Simulation summary

G₀W₀@r2SCAN predicts that γ-Cu3Sn (Fm-3m) has a G0W0 electron lifetime at 2 eV of 23.5 fs, a G0W0 electron inelastic mean free path at 2 eV of 26.2 nm, a G0W0 electron inelastic mean free path at 5 eV of 5.3 nm, a τ_h at 2 eV (G₀W₀) of 21.5 fs and a hole IMFP at 2 eV (G0W0) of 12.2 nm.
G₀W₀@r2SCAN predicts that Lu3Se4 (I4/mmm, tetragonal) (start: r²SCAN) has a G0W0 electron lifetime at 2 eV of 4.6 fs, a G0W0 electron inelastic mean free path at 2 eV of 2.8 nm and a G0W0 electron inelastic mean free path at 5 eV of 0.8 nm.